DFT results

DFT-LDA run on Na₃BiSe₄ (C2/m), on the lattice of Ag3BiSe4 finished: density of states within about 0.2 eV of the Fermi level = 0.910 states/eV per atom
optB88-vdW run on rhombohedral lanthanum iron oxide, +2% uniaxial strain along [11-20] (remark: doubtful: the cells may differ in a second way, such as a distortion that only some of them made, so their differences needn't come from the stated change) finished: density of states within about 0.2 eV of the Fermi level = 0.707 states/eV per atom, spin polarisation near the Fermi level = -54.61 %
GGA-PBEsol run on Au₂CuSn₄ (C2/m), at 1 GPa finished: density of states within about 0.2 eV of the Fermi level = 0.323 states/eV per atom
HSE run on GeSiC2 (R3m) finished: density of states within about 0.2 eV of the Fermi level = 0.138 states/eV per atom
DFT-LDA run on VCu₃ (P6₃/mmc) finished: density of states within about 0.2 eV of the Fermi level = 0.878 states/eV per atom, largest spin moment on one atom = 1.244 μB
SOGGA run on TaCo (Pm-3m), -3% biaxial strain in the (001) plane (remark: not the ground state) finished: density of states within about 0.2 eV of the Fermi level = 1.285 states/eV per atom, mean Fermi velocity = 3.483 10⁵ m/s, spin polarisation near the Fermi level = -9.63 %, largest spin moment on one atom = 0.826 μB, orbital moment of the most magnetic element = 0.069 μB, energy relative to the unstrained cell = -6.139 meV/atom
TM run on PtAgCu2Al6 (P3m1) finished: density of states within about 0.2 eV of the Fermi level = 0.286 states/eV per atom
GGA-PBEsol run on ScHfAu₄Si₂ (Amm2), -0.8% biaxial strain in the (001) plane finished: density of states within about 0.2 eV of the Fermi level = 0.296 states/eV per atom, energy relative to the unstrained cell = 1.761 meV/atom, mean in-plane stress, positive in tension = -2.110 GPa
r²SCAN run on FeNi₆Zn (P4/mmm) finished: density of states within about 0.2 eV of the Fermi level = 0.537 states/eV per atom, spin polarisation near the Fermi level = -37.04 %, largest spin moment on one atom = 3.119 μB
GGA-PBEsol run on WRh2Ga (I4/mmm) finished: density of states within about 0.2 eV of the Fermi level = 0.746 states/eV per atom, mean Fermi velocity = 3.202 10⁵ m/s
DFT-LDA run on RuVMo₂N₂ (Amm2) finished: density of states within about 0.2 eV of the Fermi level = 0.955 states/eV per atom
MN15-L run on MoPt4 (I4/m), +2.4% biaxial strain in the (001) plane finished: density of states within about 0.2 eV of the Fermi level = 0.828 states/eV per atom
GGA-PBEsol run on CoAgInSb (P2/m) finished: density of states within about 0.2 eV of the Fermi level = 0.576 states/eV per atom
GGA-PBEsol run on Zr₄Nb₅ (P-3m1) finished: density of states within about 0.2 eV of the Fermi level = 1.292 states/eV per atom, shear modulus (Hill average) = 37.84 GPa, Young's modulus (Hill average) = 103.5 GPa, elastic constant C11 = 178.1 GPa, elastic constant C12 = 90.07 GPa, elastic constant C13 = 108.4 GPa
HISS+SOC run on Zr₂PtIr₃Si₄ (P-4m2) finished: density of states within about 0.2 eV of the Fermi level = 0.248 states/eV per atom
rev-vdW-DF2 run on Sn₂TeSe₆ (P-31m), on the lattice of Sn2TeS6 finished: density of states within about 0.2 eV of the Fermi level = 0.155 states/eV per atom, shear modulus (Hill average) = 22.06 GPa, Young's modulus (Hill average) = 58.61 GPa, elastic constant C11 = 112.3 GPa, elastic constant C12 = 51.10 GPa, elastic constant C13 = 35.73 GPa
BEEF-vdW run on FeNi₄Zn₃ (P4/mmm), +2% biaxial strain in the (001) plane finished: density of states within about 0.2 eV of the Fermi level = 0.587 states/eV per atom, spin polarisation near the Fermi level = -45.53 %, largest spin moment on one atom = 2.834 μB, energy relative to the unstrained cell = 2.673 meV/atom, mean in-plane stress, positive in tension = 1.855 GPa
r2SCAN+rVV10 run on Pt₅ZnAl₂ (Cmmm), on the lattice of Ni5ZnAl2 finished: density of states within about 0.2 eV of the Fermi level = 0.114 states/eV per atom
GGA-PBEsol run on LuAgSi (P-62m) finished: density of states within about 0.2 eV of the Fermi level = 0.154 states/eV per atom
HSE run on AgCuBi (I4/mmm), -2.4% uniaxial strain along [100] finished: density of states within about 0.2 eV of the Fermi level = 0.339 states/eV per atom
rev-vdW-DF2 run on GeSnS2Te2 (P-3m1) (remark: doubtful) finished: density of states within about 0.2 eV of the Fermi level = 0.521 states/eV per atom
GGA-PBEsol run on Ru2Al3 (I4/mmm), -0.5% biaxial strain in the (001) plane finished: density of states within about 0.2 eV of the Fermi level = 0.274 states/eV per atom, energy relative to the unstrained cell = 0.846 meV/atom, mean in-plane stress, positive in tension = -1.898 GPa
r²SCAN run on Mg2CoCuO6 (R3) finished: density of states within about 0.2 eV of the Fermi level = 0.389 states/eV per atom, spin polarisation near the Fermi level = -83.45 %, largest spin moment on one atom = 1.372 μB
rMS-RPBEl run on PbHgTe₂ (Amm2), at 4 GPa finished: density of states within about 0.2 eV of the Fermi level = 0.437 states/eV per atom, mean Fermi velocity = 5.016 10⁵ m/s